Zr3Si3N8 (P-6) / MACE-MPA-0 (machine-learned potential) (remark: without LO-TO splitting) / maximum zone-center phonon frequency (no LO-TO splitting): 766 cm^-1
tetragonal RbBF4 (P4/mbm) / DFT-PBE (remark: doubtful) / directional harmonic mean hole mass ⟨1/mh*⟩⁻¹: 2.978 m₀
cubic AuK2AsCl6 (Fm-3m) / PET-MAD-S 1.6 (machine-learned potential) / cell volume per atom: 26.9 Å³ per atom
tetragonal Ti2Ge2TeO (P4mm) / DFT-r2SCAN / cell volume per atom: 16.6 Å³ per atom